amorphous Al2O3 between TiN(001) electrodes with 5.2 more O per nm², mean line of the regular O atoms 3 to 5.5 Å from the metal in the amorphous Al2O3 in a stack
functional: PBEsol on r2SCAN geometries
remark: one small model of the interface; the stack has a lower, rebuilt form
standard deviation over atoms of the initial-state O 1s shift: 0.58 eV

bare non-crystalline InGaZnO4, N atom (bonded to 2 C and Zr) of intact adsorbed ZrCp(NMe2)3, adsorption density 0.86 nm⁻²
functional: HSE06 ΔSCF on r2SCAN+rVV10 geometries
remark: its lab check passed, but had no case like this; one small patch, and a learned potential made the glass; at best metastable, as a reacted form is lower
core-level N 1s binding energy (from the vacuum level of the adsorbate-free surface, calibrated to one measured line): 403.35 eV

interstitial O2 in a-InGaZnO with In:Ga:Zn = 2:1:2, cavity-adjacent position occupied in the 0 charge state by spin-triplet O2, with a 2.32 Å Zn–O bond and the second O uncoordinated by metal
functional: HSE06 (relaxed in HSE06)
remark: a learned potential made the glass; not checked against measurements, and a related check on crystals missed; one site in one model; includes a lasting rearrangement of the glass
effective correlation energy U: 0.11 eV

HfO2:(Y,F) in the polar Pca2₁ phase, 12.5% cation-site Y and 6.25% anion-site F, fully relaxed at zero stress, one Hf28Y4O60F4 special quasirandom structure, uniform switching path that exchanges the polar and spacer layers
functional: HSE06 on r2SCAN+rVV10 geometries
remark: not checked against measurements; may be too low, as this method's own top may lie elsewhere; another path to the same state is lower
switching barrier: 73.4 meV per formula unit

HCN(a) → CN(a) + H(a) on the Ru(0001) facet
functional: optB88-vdW//rev-vdW-DF2
remark: the same calculation in rev-vdW-DF2 missed its lab check
activation barrier from the adsorbed reactant: 0.75 eV
energy of the transition state relative to the gas-phase reactant: -1.11 eV

HfO2 (Pca21), Ta on Hf's site, net spin 0 μB at charge -3 and 1 μB at charge -4
functional: HSE
transition level above valence band (-3/-4): 5.54 eV
transition level below conduction band (-3/-4): 0.55 eV

zinc-blende InP, Bi at the In position (BiIn), charge state 0, 1×10²⁰ defects per cm³
functional: PBEsol (partly with r2SCAN force constants) + T-matrix and Boltzmann transport
remark: the same calculation in r2SCAN missed its lab check; from a small supercell, whose images affect the defect strongly
mean phonon-defect scattering rate from the mass change alone (0.5 THz): 0.046 ns⁻¹
mean phonon-defect scattering rate from the mass change alone (1 THz): 1.7 ns⁻¹
mean phonon-defect scattering rate from the mass change alone (1.5 THz): 43 ns⁻¹
mean phonon-defect scattering rate from the mass change alone (2 THz): 16 ns⁻¹
mean phonon-defect scattering rate from the mass change alone (3 THz): 2.4 ns⁻¹

gaseous ScMe2(OH), name: hydroxodimethylscandium
functional: binary-encounter-Bethe (BEB) theory on Hartree-Fock orbitals with an ωB97M-V threshold
remark: not checked against measurements; Hartree-Fock's electronic state may differ from DFT's
electron-impact ionization rate coefficient (Maxwellian electrons, kT = 2 eV): 4e-16 m³/s
electron-impact ionization rate coefficient (Maxwellian electrons, kT = 3 eV): 2.9e-15 m³/s
electron-impact ionization rate coefficient (Maxwellian electrons, kT = 5 eV): 1.8e-14 m³/s
electron-impact ionization rate coefficient (Maxwellian electrons, kT = 10 eV): 8.6e-14 m³/s

amorphous gallium-zinc oxide (2:1 Ga:Zn), O atom (neighbours Ga at 1.90 Å (which has 4 O), Ga at 1.92 Å (4 O), Zn at 2.02 Å (4 O), Zn at 2.23 Å (5 O); 2.69 Å from the defect) at an O vacancy holding one H (charge +1; as H on metal; the missing O was bonded to 2 Ga and 1 Zn; nearest metals Ga at 1.8 Å, Zn at 2.2 Å, Ga at 2.8 Å, Ga at 3.1 Å and Ga at 3.3 Å)
functional: LAK on r2SCAN geometries
remark: such values missed their lab check; a learned potential made the glass
quadrupole coupling C_Q of ¹⁷O: 2.36 MHz
field-gradient asymmetry η: 0.50

bare TiN(100), Cl atom (bonded to Ti of the surface) of the adsorbed product of the step SiMe3Cl → SiMe3* + Cl*, coverage 0.86 per nm²
functional: r2SCAN+rVV10
remark: the product may have lower forms
bond length Cl-Ti (to the surface): 2.39 Å
height above the adsorbate-free surface's top heavy atom: 2.4 Å

the gas-phase ligand exchange Mo((CH3)3CN)2(N(CH3)2)2 + Si2H6 → MoH((CH3)3CN)2(N(CH3)2) + CH3N(CH3)SiH2SiH3
functional: PBE0-D3(BJ)//ωB97X-D3(BJ)
remark: not checked against measurements
activation enthalpy at 298 K (from separated reactants, singlet path): 30.8 kJ/mol

amorphous indium gallium zinc oxide with an atomic ratio of In:Ga:Zn = 4:2:3, In atom (with a share of the trapped electrons; neighbours O at 2.09, 2.20, 2.20 and 2.33 Å; nearest metal In at 2.75 Å; 2.15 Å from the defect) at an O vacancy holding one H (charge -1; as H on metal; the missing O was bonded to 3 In; nearest metals In at 1.7 Å, In at 2.1 Å, In at 2.3 Å, Ga at 3.0 Å and Zn at 3.1 Å)
functional: LAK on r2SCAN geometries
remark: such values missed their lab check, which had only other elements; a learned potential made the glass; it may ionize in a larger cell; metals trap two of the electrons, and in HSE06 such forms are almost never as stable as charge +1
quadrupole coupling C_Q of ¹¹⁵In: -225 MHz
field-gradient asymmetry η: 0.38

TS for inward diffusion of B at Al-terminated RuAl(100), B coverage 1.4 atoms/nm², between the most stable subsurface sites at depths of up to 2.15 Å and 2.15–4.3 Å
functional: rev-vdW-DF2
height of B above the clean surface's top atoms: -3.42 Å
distance from B to the nearest Ru: 1.87 Å
distance from B to the nearest Al: 1.95 Å
Bader charge of B: -0.47 e

C_i near the SiO2/4H-SiC(11-20) interface, 0.9 Å into the 4H-SiC from interface 1, bonded to 1 C + 2 Si at charge +2, bonded to 1 C + 3 Si at charge -2, Fermi level at the VBM of 4H-SiC, against graphite
functional: HSE
remark: one site in one model; the defect moves or rebonds away from this site; not checked against measurements
formation energy (charge +2): 2.23 eV
formation energy (charge +1): 2.17 eV

bare Pnma-NiSi(010) (shortest cell edge along b), Si atom (in ClSi; bonded to Cl, and to Ni and 2 Si of the surface) of reacted SiCl2 (split into ClSi (on Ni and Si) and Cl (on Si)), adsorption density 0.89 nm⁻²
functional: RPBE ΔSCF on r2SCAN+rVV10 geometries
remark: its lab check passed, but had no case like this; the thin slab distorts; the surface is metastable, as it has a lower form; other products may be lower
core-level Si 2p3/2 binding energy (from the Fermi level, calibrated to one measured line): 99.80 eV
core-level Si 2p3/2 binding-energy shift (relative to the substrate's own line): 0.12 eV

gas-phase dissociative ionization e⁻ + Te(OH)(OMe) → Te(OH) + OCH3⁺ (rearranged) + 2 e⁻
functional: B2GP-PLYP-D3(BJ)//ωB97X-D3(BJ)
remark: not checked against measurements
thermochemical threshold energy at 0 K: 9.53 eV